Computed values

AgAu5Ga2Bi2 (space group P3m1) by GGA-PBEsol -> density 12.41 g/cm³, mean distance to the nearest neighbour 2.710 Å, lattice constant a 4.440 Å, lattice constant c 12.93 Å, mean distance from the Ag site to its 7 nearest neighbours 2.855 Å
Hf1 Sc1 Y2 Zn12 (space group P-6m2, no. 187) by r²SCAN -> density 7.230 g/cm³, mean distance to the nearest neighbour 2.732 Å, lattice constant a 6.023 Å, lattice constant c 8.668 Å, mean distance from the Sc site to its 12 nearest neighbours 2.935 Å
O3 Sn1 Zr1 (space group Amm2, no. 38) by GGA-PBEsol -> density 6.017 g/cm³, mean distance to the nearest neighbour 2.040 Å, lattice constant a 4.038 Å, lattice constant b 5.874 Å, lattice constant c 6.002 Å, mean distance from the Sn site to its 5 nearest neighbours 2.464 Å
GaAlBP3 (space group Cm) by HSE -> density 3.232 g/cm³, mean distance to the nearest neighbour 2.114 Å, lattice constant a 12.11 Å, lattice constant b 3.601 Å, lattice constant c 5.235 Å, β of the conventional cell 115.5 °
bismuth sulfide (Bi2S3) (space group P2_1/c, no. 14) by r2SCAN+D3(BJ) -> density 6.719 g/cm³, mean distance to the nearest neighbour 2.623 Å, lattice constant a 3.942 Å, lattice constant b 9.706 Å, lattice constant c 13.86 Å, β of the conventional cell 106.5 ° [experiment: Bi2S3 (bismuthinite, stibnite type, Pnma): density 6.8081 g/cm³ (299 K, X-ray diffraction)]
In3 La2 Se6 Y1 (space group C2/m, no. 12) by r²SCAN -> density 5.325 g/cm³, mean distance to the nearest neighbour 3.009 Å, lattice constant a 7.461 Å, lattice constant b 12.91 Å, lattice constant c 8.065 Å, β of the conventional cell 107.9 °
Al1 Au1 Ni2 (space group F-43m, no. 216) by r²SCAN -> density 10.96 g/cm³, mean distance to the nearest neighbour 2.561 Å, lattice constant a 5.913 Å, mean distance from the Al site to its 8 nearest neighbours 2.561 Å
C2H3CuClN (space group P21/m) by r2SCAN+D3(BJ) -> density 2.395 g/cm³, mean distance to the nearest neighbour 1.343 Å, lattice constant a 3.560 Å, lattice constant b 6.197 Å, lattice constant c 8.810 Å, β of the conventional cell 92.43 °
Fe7 Sc2 (space group C2/m, no. 12) by GGA-PBEsol -> density 6.907 g/cm³, mean distance to the nearest neighbour 2.474 Å, lattice constant a 4.752 Å, lattice constant b 8.191 Å, lattice constant c 6.127 Å, β of the conventional cell 104.2 °
Cr1 Hf2 N5 Zr2 (space group Immm, no. 71), alternating spin-up and spin-down (001) planes by GGA-PBEsol -> density 9.917 g/cm³, mean distance to the nearest neighbour 2.192 Å
Mg1 O2 Sn1 (space group Imma, no. 74) by HSE06+D3 -> density 4.428 g/cm³, mean distance to the nearest neighbour 2.037 Å, lattice constant a 5.464 Å, lattice constant b 5.521 Å, lattice constant c 8.704 Å, mean distance from the Mg site to its 4 nearest neighbours 1.985 Å
Cr1 Nb1 O6 Sr2 (space group C2/m, no. 12), alternating spin-up and spin-down (001) planes by GGA-PBEsol -> density 5.760 g/cm³, mean distance to the nearest neighbour 2.083 Å
C2 Si1 Ti1 (space group R3m, no. 160), ordered R3m structure with 12% unlike-atom pairs by r²SCAN -> density 3.547 g/cm³, mean distance to the nearest neighbour 1.941 Å, lattice constant a 3.183 Å, lattice constant c 64.02 Å
Mg1 Nb5 O12 (space group C2, no. 5) by r²SCAN -> density 3.983 g/cm³, mean distance to the nearest neighbour 1.911 Å, lattice constant a 10.89 Å, lattice constant b 9.635 Å, lattice constant c 5.781 Å, β of the conventional cell 110.7 °
β-NaC2N3 by r²SCAN -> density 1.821 g/cm³, mean distance to the nearest neighbour 1.383 Å, lattice constant a 16.55 Å, lattice constant b 3.734 Å, lattice constant c 5.256 Å, mean distance from the Na site to its 2 nearest neighbours 2.355 Å
Cr2 Fe1 Na1 O8 (space group C2/m, no. 12) by HSE -> density 3.118 g/cm³, mean distance to the nearest neighbour 1.722 Å, lattice constant a 8.659 Å, lattice constant b 5.489 Å, lattice constant c 6.965 Å, β of the conventional cell 89.63 °